Simulation summary

Q: What does HSE06 give for the yttrium–nitrogen complex (Y_Al–Nᵢ) in wurtzite AlN (space group P6₃mc) (charge +1, spin 1, about C1 symmetry, nucleus: N with 4 Al at 1.85 to 1.91 Å, 3.61 Å from the atom with the most spin)?
A: The a_iso(¹⁴N) is 3.01 MHz, the axial part b of the ¹⁴N hyperfine interaction (A∥ = a_iso + 2b) is 0.88 MHz, the ¹⁴N NQCC is -0.48 MHz, the EFG asymmetry parameter η is 0.59, the Voronoi atomic spin population ρ is 0.033 electrons and the spin-up minus spin-down s occupation in the atom's PAW sphere is 0.002 electrons.

Task: estimate the DD-PBE0 on HSE06 geometries result for C on N's site next to a vacancy of B in BN (space group F-43m) (charge -1, spin 1/2, about Cs symmetry, nucleus: N with 4 B at 1.56 to 1.59 Å, 2.48 Å from the atom with the most spin, mean of 2 alike).
Answer: a_iso(¹⁴N) 5.48 MHz, axial part b of the ¹⁴N hyperfine interaction (A∥ = a_iso + 2b) 1.95 MHz, ¹⁴N NQCC 0.05 MHz and Voronoi atomic spin population ρ 0.030 electrons

Q: What does PBEsol on HSE06 geometries give for the lithium–magnesium complex (Li_Ga–Mg_Ga) in hexagonal GaN (charge -1, spin 1, about Cs symmetry, nucleus: N with 3 Ga at 1.96 Å and 1 Li at 2.27 Å, 3.55 Å from the atom with the most spin)?
A: The a_iso(¹⁴N) is 6.88 MHz, the axial part b of the ¹⁴N hyperfine interaction (A∥ = a_iso + 2b) is 10.9 MHz, the ¹⁴N NQCC is 1.62 MHz and the Voronoi atomic spin population ρ is 0.486 electrons.

Task: estimate the r²SCAN on HSE06 geometries result for a substitutional rhodium impurity at the silicon site in beta-Si₃N₄ (charge -2, spin 3/2, about Cs symmetry, nucleus: N with 3 Si at 1.70 to 1.75 Å, 4.53 Å from the atom with the most spin, mean of 2 alike) (remark: in a test radical the isotropic part was over 25% off the all-electron value).
Answer: a_iso(¹⁴N) 1.56 MHz and axial part b of the ¹⁴N hyperfine interaction (A∥ = a_iso + 2b) 0.15 MHz

Task: estimate the r²SCAN on HSE06 geometries result for the carbon–phosphorus complex (C_N–P_Si) in sinoite (Si₂N₂O) (charge -1, spin 1/2, about C1 symmetry, nucleus: N with 2 Si at 1.72 to 1.73 Å and 1 P at 1.74 Å, 1.74 Å from the atom with the most spin) (remark: this charge is never the stable one; in a test radical the isotropic part was over 25% off the all-electron value).
Answer: a_iso(¹⁴N) 26.3 MHz and axial part b of the ¹⁴N hyperfine interaction (A∥ = a_iso + 2b) 1.50 MHz